Calculations on Ag and Cu on each other's sites in silver copper aluminum sulfide AgCuAl₂S₄ (I4̄2m, #121) (charge: 0) with DFT-r2SCAN yield a formation energy of a pair of neighbouring anti-site defects of 0.13 eV.

With DFT-r2SCAN, we obtain for a Cu₂ZnSiTeSe₃(111̄) slab (Cm, #8) (half a plane of Zn termination above Se, from the bulk band edges) an E_vac − E_CBM of 4.33 eV.

With DFT-r2SCAN, we obtain for the V_N⁰ defect in magnesium tin nitride (Pna2₁, #33) (4a site (0.09, 0.13, 0.38), N-rich conditions) a formation enthalpy of 1.90 eV.

Calculations on the (001) facet of copper titanium selenide Cu₄TiSe₄ (I4̄2m, #121) (half a plane of Cu termination above 2 Se, from the bulk band edges) with DFT-HSE06 yield an E_vac − E_CBM of 2.47 eV.

Calculations on the lanthanum arsenide La₃As₂ (R3̄m, #166) with r2SCAN+rVV10 yield an average volume per atom of 33.0 Å3/atom.

With r2SCAN+rVV10 with HSE06 band edges, we obtain for S vacancy in β-GeS2 (P21/c) (site 4e at 0.33 0.03 0.8) an emission FWHM at 300 K for hole capture in charge state -1 of 0.47 eV.

Calculations on the (010) facet of thallium sulfide Tl₄S₃ (P2₁/c, #14) (half a plane of Tl termination above S) with r2SCAN+rVV10 yield a γ_surf of 0.37 J m⁻².

With DFT-r2SCAN, we obtain for a self-trapped hole in barium magnesium fluoride (Cmc2₁, #36) a trapping energy E_trap of 1.96 eV, a level energy relative to the VBM (E − E_VBM) of 4.96 eV and a distortion energy E_dist of 3.00 eV.

Calculations on the (101̄0) facet of barium hafnium titanium oxide Ba₃Hf₂TiO₉ (P3̄m1, #164) (half a plane of O termination above BaHfO, 2 O and BaHfO, from the bulk band edges) with DFT-HSE06 yield an E_vac − E_CBM of 2.97 eV.

Calculations on CaBi2O4 (C2/c) with DFT-r2SCAN yield a theoretical minimum direct band gap of 3.07 eV and a theoretical band gap with SOC of 2.91 eV.

With r2SCAN with HSE06 band edges, we obtain for interstitial Ga in Lu3Ga5O12 (Ia-3d) (in the growth that favours it most) an E_form at the VBM (q = +3) of -5.58 eV, an E_form at the VBM (q = +1) of 2.25 eV and an E_form at the VBM (q = 0) of 7.43 eV.

Calculations on Cl on O's site in tetragonal scheelite BiVO4 (I41/a) with r2SCAN with HSE06 band edges yield a number of unpaired electrons (q = +1) of 0.00 and a number of unpaired electrons (q = 0) of 1.

With DFT-r2SCAN, we obtain for Ti2AlC MAX phase (P63/mmc) an average volume per atom of 13.9 Å3/atom.

Calculations on silver metaphosphate (P2₁/c, #14) with DFT-r2SCAN yield a NN P–O separation of 1.49 Å and a NN Ag–O separation of 2.37 Å.

With DFT-r2SCAN, we obtain for a cubic Laves phase LaNi₂(100) slab (half a plane of La termination above 2 Ni) a vacuum work function of 2.83 eV.

Calculations on the (010) surface of Nb4V2Si5 (Ibam) (ending in half a plane of Si over NbSi) with DFT-r2SCAN yield a γ_surf of 2.15 J m⁻².

Calculations on the (010) facet of barium calcium copper fluoride BaCaCuF₆ (Imma, #74) (half a plane of F termination above Cu, from the bulk band edges) with DFT-HSE06 yield an E_vac − E_CBM of 3.17 eV.

Calculations on the (001) surface of Ag3AuF8 (C222) (ending in half a plane of AgF2 over Ag) with DFT-r2SCAN yield a shift of the outer Ag atoms toward the vacuum, relative to the slab midplane of -0.77 Å.

With DFT-r2SCAN, we obtain for the (110) surface of CaAlTaO5 (C2/c) (ending in O over Ca, from the bulk band edges) a VBM depth below vacuum of 6.93 eV.

Calculations on the Li_Zn defect in ZnAlPSe (R3m, #160) with r2SCAN with HSE06 band edges (remark: further charges may be stable) yield a number of unpaired electrons (q = 0) of 1 and a number of unpaired electrons (q = -1) of 0.00.

Calculations on Ce and Mg on each other's sites in intermetallic CeMgNi₄ (F4̄3m, #216) (charge: 0) with DFT-r2SCAN yield a formation energy of a pair of neighbouring anti-site defects of 1.02 eV.

With DFT-HSE06, we obtain for the In_Cd defect in CdSnAsP (I2₁2₁2₁, #24) a transition level ε(+/0) measured from the VBM of 0.75 eV and a transition level ε(+/0) measured down from the CBM of 0.00 eV.

Calculations on the V_Cr⁰ defect in monoclinic Cr₃Te₄ (2a site (0, 0, 0), Cr-rich conditions) with r2SCAN+rVV10 yield a ΔEf without atomic relaxation of 0.62 eV and a Δμ_tot of -5.9 Bohr magnetons.

With r2SCAN+U, we obtain for the (110) facet of strontium magnesium nickel fluoride SrMg₂NiF₈ (Cmmm, #65) (half a plane of Mg termination above F) a shift of the outer Mg atoms toward the vacuum, relative to the slab midplane of -1.39 Å.